bulk crystalline LaCl$_3$ (P63/m), etch reaction LaCl3(s) + 2 H(Me2amd)(g) → LaCl(Me2amd)2(g) + 2 HCl(g) (Me2amd = N,N'-dimethylacetamidinate) / HSE06-D3(BJ)//r2SCAN+rVV10 (remark: only r2SCAN+rVV10 has a lab check's verdict) / overall reaction energy per atom removed 4.35 eV
amorphous In-Zn oxide (In:Zn = 1:3), O atom (bonded to 1 In and 3 Zn; 2.81 Å from the defect) at an O vacancy with one H 3.0 Å away (charge -1; as H on metal; the missing O was bonded to 1 In and 3 Zn; the metals nearest to the vacant site are Zn at 1.4 Å, Zn at 1.5 Å, In at 2.1 Å, Zn at 2.5 Å and Zn at 3.2 Å) / r2SCAN meta-GGA (remark: not checked against measurements; a learned potential made the glass; it may ionize in a larger cell; metals trap two of the electrons, and in HSE06 such forms are almost never as stable as charge +1; without the cell's charged background, about 0.2 eV higher per unit of positive charge; with the core hole its sign may differ) / initial-state O 1s binding-energy shift (relative to its element's mean in the defect-free film) 0.18 eV / initial-state O 1s binding-energy shift (relative to the same atom without the defect) 0.04 eV
extra Mo atom in densified amorphous SiO$_2$, q = +2, E$_F$ = E$_g$/2 above the VBM, average of the lowest-energy sites of all cells / PBEsol on r2SCAN geometries (remark: not checked against measurements; the glass is a bond-switching model) / solution energy (against bulk Mo) 5.50 eV / solution energy (against a free Mo atom) -1.61 eV
Si(100)-(2×1), with one Br on each dimer atom, after replacing 3.4 Br per nm² by F, reaction Br(surface) + HF(g) → F(surface) + HBr(g), 1.18 nm² cell / (RPA+rSE)@PBEsol//r2SCAN+rVV10 (remark: r2SCAN+rVV10 missed its lab check on metals) / mean reaction energy (from zero up to this coverage) -0.20 eV
the gas-phase oxidative addition Ru(cymene) + CH3OH → RuH(cymene)(CH3O), cymene: p-cymene / PBE0-D3(BJ)//ωB97X-D3(BJ) (ωB97X-V for some structures) (remark: the same calculation in ωB97M-V missed its lab check on activation energies) / activation enthalpy at 298 K (from separated reactants, singlet path) -12.4 kJ/mol
rutile TiO2 (P42/mnm), Tc on Ti's site, charge +1, spin 1, about C2 symmetry, nucleus: Ti with 6 O at 1.88 to 2.03 Å, 3.01 Å from the atom with the most spin, mean of 2 alike / DD-PBE0 on HSE06 geometries / net spin on the atom (in its Voronoi cell) 0.011 electrons
a-InGaZnO$_4$ at a low density of 4.75 g/cm³, O atom (bonded to 1 In and 2 Ga; 3.60 Å from the defect) at two interstitial H from a split H2 (charge 0; as one H on metal and a hydroxyl; the metals nearest to either H are Zn at 1.6 Å, Ga at 2.5 Å, Zn at 2.5 Å, Ga at 3.2 Å and In at 3.7 Å) / r2SCAN meta-GGA (remark: such values missed their lab check; a learned potential made the glass) / quadrupole coupling C_Q of ¹⁷O 5.64 MHz / field-gradient asymmetry η 0.55
an O vacancy near the interface of amorphous SiO2 on monolayer MoS2, 2.7 Å into the amorphous SiO2 from interface 1, at a site bonded to 2 Si / HSE06+D3(BJ) (remark: one site in one model; one charge is only metastable; this method missed its lab check; includes rebonding) / mass-weighted displacement ΔQ between the charge states (+1/0) 20.2 amu^½ Å